First-principles data

| Formula | Case | Theory | Remark | Result |
|---|---|---|---|---|
| α-cristobalite SiO2(101) with 4.9 single silanols per nm² | reaction O-GaCl2* + Sb(SiMe3)3 → O-GaCl(Sb(SiMe3)2)* + SiMe3Cl (ligand swap with a co-reactant; following O-H* + GaCl3 → O-GaCl2* + HCl; the grafted Ga is bonded to one O and one OH of the surface), 1.63 nm² cell | HSE06-D3(BJ)//r²SCAN+rVV10 | not checked against measurements | E_ads of the unreacted molecule (negative = bound) -1.71 eV; net reaction energy including product desorption, from separated reactants to separated products -0.62 eV; reaction energy ΔE, separated reactants → separated products, at the most favorable site found -1.08 eV; reaction energy from separated reactants to adsorbed products, before desorption -1.40 eV; product desorption energy 0.78 eV |
| β-Si3N4(0001) with a mixed termination of 6.0 NH2 nm⁻² and 6.0 NH nm⁻² | etch step (*N)2(*NH)Hf(NH2) + HF(g) → (*N)2(*NH)HfF + NH3(g) (HF replacing NH2; Hf in place of the reacting Si atom; the site also has a dative bond to *NH), 1.50 nm² surface cell | RPBE//r²SCAN+rVV10 | not checked against measurements; a proton is already shared or passed in the adsorbed state | adsorption energy ΔE_ads of the unreacted species (more negative = more strongly bound) -0.65 eV |
| hydroxylated β-Ga2O3(010), with 5.8 terminal OH and 5.8 bridging OH per nm² | reaction OH* + tBuOH → OtBu* + H2O (surface group's replacement), 1.37 nm² cell | rev-vdW-DF2//r²SCAN+rVV10 | not checked against measurements | E_ads of the unreacted molecule (negative = bound) -0.88 eV; net reaction energy including product desorption, from separated reactants to separated products -0.06 eV; reaction energy ΔE, separated reactants → separated products, at the most favorable site found -0.15 eV; reaction energy from separated reactants to adsorbed products, before desorption -0.77 eV; product desorption energy 0.72 eV |
| clean Ge(111)-2×2 adatom surface | reaction In(CH3)3(g) → In(CH3)2* + CH3* (dissociative adsorption; In(CH3)2 goes to the Ge rest atom and CH3 to the Ge adatom) at an adatom and the nearest rest atom (bare Ge and bare Ge), 1.66 nm² surface cell | RPBE//r²SCAN+rVV10 | not checked against measurements | E_ads of the unreacted molecule (negative = bound) 0.01 eV; energy of reaction, from isolated reactants to product -0.73 eV |
| clean (0001) face of α-phase Al2O3 | etch step *AlBr + *O + HBr(g) → *AlBr-Br + *O-H (HBr splitting its H-Br bond; once the site has reacted with 1 HBr), 1.37 nm² surface cell | RPBE//r²SCAN+rVV10 | not checked against measurements | adsorption energy ΔE_ads of the unreacted species (more negative = more strongly bound) -0.49 eV |
| clean Si(111)-2×2 adatom surface | reaction PCl3(g) → PCl2* + Cl* (dissociative adsorption; PCl2 goes to the Si adatom and Cl to the Si rest atom) at an adatom and the nearest rest atom (bare Si and bare Si), 1.54 nm² surface cell | HSE06-D3(BJ)//r²SCAN+rVV10 | not checked against measurements | E_ads of the unreacted molecule (negative = bound) -0.76 eV; energy of reaction, from isolated reactants to product -3.01 eV |
| Si0.5Ge0.5(100)-(2×1) with its dimer atoms each bearing one Cl | etch step (*Ge)(*Si)(*SiCl)GeCl + Cl(g) → (*Ge)(*SiCl)GeCl2 + *Si• (Cl• breaking the Ge-Si back bond, from the Ge side), at a site where one Ge atom starts bonded to Cl at 2.16, Si at 2.41, Si at 2.47, Ge at 2.44 Å, 1.22 nm² cell | r²SCAN+rVV10 | not checked against measurements; one random arrangement of the alloy; without the halogen atom's spin-orbit coupling | adsorption energy E_ads prior to reaction, with negative values for exothermic adsorption -0.30 eV |
| clean GaAs (110) | reaction Al(CH3)3(g) → Al(CH3)2* + CH3* (dissociative adsorption; Al(CH3)2 goes to the Ga atom and CH3 to the As atom) at two top atoms that face each other across a trough (bare Ga and bare As), 1.35 nm² surface cell | r²SCAN+rVV10 | not checked against measurements | E_ads of the unreacted molecule (negative = bound) -1.23 eV; energy of reaction, from isolated reactants to product -0.01 eV |
| fluorinated w-ZnO(10-10) (11.9 F/nm²) | ligand transfer F* + MoO2Cl2 → Cl* + MoO2FCl, which hands Cl to a top Zn atom (originally bonded to 4 F and 1 O), 1.34 nm² surface cell | rev-vdW-DF2//r²SCAN+rVV10 | not checked against measurements; other bonds change too; the surface is metastable, as it has a lower form | adsorption energy E_ads prior to reaction, with negative values for exothermic adsorption -0.64 eV; reaction energy ΔE = E(separated products) − E(separated reactants) -0.48 eV; reaction energy from the separated reactants to the adsorbed products, before desorption -0.22 eV |
| Cl-terminated (-111) surface of monoclinic HfO2 with 9.2 Cl atoms per nm² | ligand transfer Cl* + Ga(CH3)3 → CH3* + GaCl(CH3)2, which hands CH3 to a top Hf atom (originally bonded to 4 O and 3 Cl), 1.31 nm² surface cell | RPBE//r²SCAN+rVV10 | not checked against measurements; includes the strain of a crowded layer | adsorption energy E_ads prior to reaction, with negative values for exothermic adsorption 0.23 eV |